Q: What does PBEsol give for an ordered substitutional alloy with Li occupying 1/16 of the W sites in tungsten in Im3̄m, no. 229 (neutral W15Li cell of symmetry Pm-3m)?
A: The mean lattice constant a (of the host's cell) is 3.140 Å.

Task: estimate the PBEsol result for an ordered substitutional alloy with Mn occupying 1/16 of the Mo sites in molybdenum in Im3̄m, no. 229 (neutral Mo15Mn cell of symmetry Pm-3m) (remark: may be of another magnetic state).
Answer: mean lattice constant a (of the host's cell) 3.115 Å